Simulation summary

Formula	Symmetry	System	Functional	Remark	Result
cubic K2PdH6	Fm-3m	-	PBEsol	-	ν_VRH 0.269; polycrystalline longitudinal sound velocity 3.468 km s⁻¹; S-wave velocity of the polycrystalline material 1.950 km s⁻¹; θD^el 264.0 K
CsCl-type VRu	-	-	r2SCAN+D3(BJ)-ATM	-	electronic density of states near the Fermi level (within about 0.2 eV) 1.510 states/eV per atom; Fermi-surface average of vF 3.194 10⁵ m/s
CdHg4SSeTe3	Cm	-	PBEsol	-	mean atomic volume 31.1 A^3/atom
trigonal LiTlRuH6	P312	-	r2SCAN	-	directionally averaged hole effective mass (harmonic mean) 0.474 m0
orthorhombic Ti6Mn3TlIn2	Cmmm	-	PBEsol	doubtful: it relaxed to a cell whose proportions differ from the given one's by over 8%	bulk elastic modulus 131 GPa
cubic ZrWNb2	Fm-3m	using the ZrWMo2 cell parameters	r2SCAN	-	electrical resistivity at 300 K 19.7 μΩ-cm
orthorhombic Zr2AuZn	Pmm2	-	PBEsol	-	electrical resistivity at 300 K 47.8 μΩ-cm
tetragonal Cd5S2Te3	I-4m2	-	WC	-	electron effective mass m* 0.07 m0
tetragonal CuTiGe	I4/mmm	-	PET-OMat-S (machine-learned potential)	-	C44 59.15 GPa; ν_VRH 0.278; polycrystalline longitudinal sound velocity 5.629 km s⁻¹; S-wave velocity of the polycrystalline material 3.122 km s⁻¹; θD^el 422.3 K
cubic TiAu2Cd	Fm-3m	-	r2SCAN	-	lowest optical-branch frequency at the BZ center (negative for an imaginary mode) 84.12 cm^-1
tetragonal ScLa2Y	P4/mmm	-	PBEsol	-	electronic density of states near the Fermi level (within about 0.2 eV) 1.442 states/eV per atom; Fermi-surface average of vF 2.849 10⁵ m/s
trigonal SnCSi	P-3m1	-	MACE-MPA-0 (machine-learned potential)	-	C44 25.15 GPa; ν_VRH 0.347; polycrystalline longitudinal sound velocity 5.505 km s⁻¹; S-wave velocity of the polycrystalline material 2.665 km s⁻¹; θD^el 343.5 K
Au6Sn2BiSb3	Amm2	-	MACE-MPA-0 (machine-learned potential)	-	polycrystalline shear modulus in the Voigt-Reuss-Hill approximation 11.63 GPa; E_Hill 32.95 GPa; maximum zone-centre vibrational frequency of the computational cell 111.3 cm^-1; mixing enthalpy with respect to I4/mmm Au3SnSb2 and I4/mmm Au3SnBi2 4.024 meV atom⁻¹; ν_VRH 0.416; polycrystalline longitudinal sound velocity 2.681 km s⁻¹
cubic CuInGe	F-43m	using the LiInGe cell parameters	LDA	-	calculated band gap 0.00 eV
rhombohedral Sr2TlInCl6	R3	-	r2SCAN	-	calculated band gap 4.14 eV
CaLa2GeN	P4/mmm	-	TM	-	electronic density of states near the Fermi level (within about 0.2 eV) 0.450 states/eV per atom